Simulation summary

r²SCAN gives the C–C complex (CN–CSi) in β-silicon nitride (charge state -1, at the N site coordinated by 3 Si at 1.73–1.74 Å) a mean Bader charge on 2 N atoms at 1.9 Å from the defect centre of -1.86 e, a mean Bader charge on 2 Si atoms at 2.3 Å from the defect centre of 3.01 e, a Q_N (Bader, single atom at r = 2.6 Å from the defect centre) of -2.20 e, a mean Bader charge on 2 Si atoms at 3.0 Å from the defect centre of 3.07 e, a mean Bader charge on 2 N atoms at 3.1 Å from the defect centre of -2.32 e and a mean Bader charge on 2 N atoms at 3.3 Å from the defect centre of -2.31 e.
HSE predicts that an interstitial Zn atom (Zn_i) in monoclinic B4C (boron carbide) (Cm) (remark: a lower state may be missing; this method missed its lab check) has a most positive stable charge state of 2 e and a lowest stable charge state q of -2 e.
r²SCAN predicts that an In atom (bonded to 6 O; 3.89 Å from the defect) at interstitial H (charge -1; as H on metal; nearest metals Zn at 1.7 Å, In at 1.8 Å, Ga at 2.5 Å, Zn at 3.3 Å and Zn at 3.3 Å) in melt-quenched amorphous InGaZnO4 (quench rate 270 K/ps) (remark: such values missed their lab check, which had only other elements; a learned potential made the glass; usually not the lowest form at this charge) has a C_Q (e²qQ/h) of ¹¹⁵In of 210 MHz and a quadrupolar asymmetry of 0.37.
HSE06 ΔSCF predicts that a Hf atom (bonded to 6 O at 2.10 to 2.18 Å; 2.2 Å from the defect's centre; 4.1 Å into the orthorhombic Hf0.5Zr0.5O2 from the interface) at an O vacancy (charge +1; spin moment 1 μB; 3.0 Å into the orthorhombic Hf0.5Zr0.5O2 from the interface) in a stack of (100)-oriented orthorhombic Hf0.5Zr0.5O2 on amorphous SiO2 (remark: atoms' shifts narrowly missed their lab check; one small model of the interface; the alloy is an ordered stand-in; the mean of any spin-split line; the frozen core made Hf's shifts 21% too large in test molecules) has an EB(Hf 4f, with defect) − EB(Hf 4f, same atom without defect) of -0.19 eV.
scalar-relativistic CCSD(T) predicts that a single gas-phase pair of neutral Y and Re atoms (zero of energy at infinitely separated atoms, lowest electronic state obtained) (remark: not checked against measurements) has a pair potential V(r) at r = 0.7 Å of 1015.7 eV, a pair potential V(r) at r = 0.8 Å of 607.4 eV, a pair potential V(r) at r = 0.9 Å of 368.1 eV and a pair potential V(r) at r = 1 Å of 224.6 eV.
rev-vdW-DF2 on r²SCAN+rVV10 geometries predicts that one Xe atom in sp²-bonded amorphous phase of BN (at the bottleneck of one simulation cell, within a ring of 7 B and 7 N, centered 0.94 Å from the nearest atom of the unperturbed glass, shortest contact Xe···N 2.58 Å) (remark: not checked against measurements; the glass is a bond-switching model; bonds of the glass change) has an activation energy of permeability (peak of the lowest-barrier path across the glass, gas-phase reference) of 6.99 eV and a diffusion energy barrier ΔE_diff (top of the easiest pathway through the glass, with the lowest-energy site as zero) of 7.40 eV.
r²SCAN+rVV10//rev-vdW-DF2 gives SiFN(CH3)2* → N(CH3)2* + SiF* on Ni/Si-terminated NiSi(111) (remark: the same calculation in rev-vdW-DF2 missed its lab check; the surface itself rearranges) an energy barrier for the surface reaction from the adsorbed initial state of 0.71 eV.
ωB97M-V//ωB97X-D3(BJ) predicts that the gas-phase dissociation WEtF5⁺ → WEtF4 + F⁺ (remark: not checked against measurements) has a dissociation energy at 0 K of 11.90 eV.